Computed values

Formula, Symmetry, Case, Method, Remark, Result
titanium niobium silicide TiNbSi2, C2/m, -, DFT-PBEsol, -, ν (Hill average) 0.315; vL (polycrystal) 6.684 km s⁻¹; transverse sound velocity vt of the polycrystalline aggregate 3.471 km s⁻¹; Debye temperature derived from elastic moduli 470.2 K
BVO (BiVO4), I41/a, at the lattice parameters of InVO4, AM05+U, -, theoretical minimum direct band gap 1.719 eV
GaAl3N3P, Cm, under biaxial strain of -1.5% in the (010) plane, DFT (LDA), doubtful: the gap is so narrow that the bands may be crossed or inverted, theoretical VBM–CBM gap 0.03 eV
Na2TlBiI4Br2, P1, -, DD-PBE0, -, theoretical minimum direct band gap 3.700 eV
dihafnium silicide (Hf2Si), I4/mcm, +2.4% biaxial (001) strain at constant perpendicular cell length, DFT-r2SCAN, -, electronic DOS in a window of about ±0.2 eV centered on the Fermi energy 0.315 states/eV per atom; strain-induced change in total energy 22.93 meV per atom; mean biaxial stress (tension positive) 7.879 GPa
half-Heusler TiIrAs, F-43m, under biaxial strain of -0.5% in the (001) plane, DFT-r2SCAN, -, ρ 10.20 g/cm³; mean distance to the closest neighbouring atom 2.554 Å; shortest As–neighbor distance in the first coordination shell 2.554 Å; maximum distance from As to its first-shell neighbors 2.554 Å; εzz (z normal to the (001) plane) 0.598 %
Ta5Pd2, I4/mmm, +2.4% biaxial strain in the (001) plane, EAM (force field), -, cell volume per atom 17.7 A^3/atom
intermetallic Nb2Pd, Fmmm, under biaxial strain of +1% in the (100) plane, DFT-PBEsol, -, theoretical VBM–CBM gap 0.00 eV
MoPd3, R-3m, +2.25% shear strain between [1-100] and [11-20], EAM (force field), without LO-TO splitting, highest phonon wavenumber at q = 0 (without LO–TO splitting) 204 1/cm
SnGeSe3, R-3, -, DFT (LDA), doubtful: it includes the strain energy of another functional's geometry, formation energy from the elements -0.15 eV per atom
tetragonal potassium azide, -, -3% [100] uniaxial strain, DD-r²SCANH, -, theoretical VBM–CBM gap 7.65 eV
intermetallic Mn4Fe3Ni, Fmm2, -, DFT-r2SCAN, -, electronic DOS in a window of about ±0.4 eV centered on the Fermi energy 1.187 states/eV per atom; G_VRH 163.8 GPa; Hill Young's modulus EH 417.3 GPa; highest zone-center phonon frequency of the computed cell 335.7 1/cm; mixing enthalpy with respect to Pmmn MnFe and Pmmn MnNi 9.156 meV per atom; ν (Hill average) 0.274
In5Ga2Sb3As4, R3m, -1.2% [0001] uniaxial strain, DFT-r2SCAN, -, cell volume per atom 29.4 A^3/atom
Rb2KPdCl2F4, I4/m, -, DFT-r2SCAN, -, electronic DOS in a window of about ±0.4 eV centered on the Fermi energy 0.276 states/eV per atom; highest zone-center phonon frequency of the computed cell 494.1 1/cm
RuPd2NiGe2, P-4m2, +0.5% uniaxial strain along [001], DFT-PBEsol, without LO-TO splitting, highest phonon wavenumber at q = 0 (without LO–TO splitting) 284 1/cm
intermetallic Mg2PtPd, I4/mmm, -, SCAN+rVV10, -, electronic DOS in a window of about ±0.2 eV centered on the Fermi energy 0.210 states/eV per atom; average vF 10.80 10⁵ m/s